trigonal BiRu₂O₆ in P3̄1m, element: Ru / r2SCAN meta-GGA / largest isomer shift difference Δδ between Ru-99 sites 0.00 mm/s / ⁹⁹Ru Mössbauer quadrupole coupling 0.20 mm/s